Computed values

LuBi₃O₆ in P31c, #159 | r2SCAN meta-GGA | mean atomic volume: 15 Å³ per atom
ReTeS in F4̄3m, #216 | r²SCAN+rVV10 | net magnetization: 0.0 μ_B/atom
BiMgCdAlTe2 in P63mc | r²SCAN+rVV10 | heat of formation: -0.5 eV per atom
W₃MoSe₈ in P6̄m2, #187 | r2SCAN meta-GGA | clamped-ion dielectric permittivity ε(∞): 12.01